First-principles data

Compound	Space group	Case	Method	Remark	Result	measured
ZnBiI	Cmcm	+0.8% uniaxial strain along [001]	PBEsol0	doubtful	theoretical VBM–CBM gap 1.02 eV	-
AgW	P4/nmm	-	PET-OMAD-S (machine-learned potential)	-	volume per atom 16.4 Å³/atom	-
CdO	R3m	-	HSE06	-	theoretical VBM–CBM gap 1.04 eV	CdO (Fm-3m): optical gap = 2.29 eV (polycrystal, direct, Burstein-shifted, electron concentration 0.9 to 1.6e20 cm-3, photocurrent quantum yield spectra)
Cu5In	C2/m	-	PBEsol	-	ρ_calc 9.299 g cm⁻³; avg. NN distance rNN 2.564 angstrom; cell parameter a 4.524 angstrom; unit cell dimension b 8.015 angstrom; cell parameter along the c axis 4.485 angstrom; ∠(a, c) of the conventional cell 108.2 degrees	-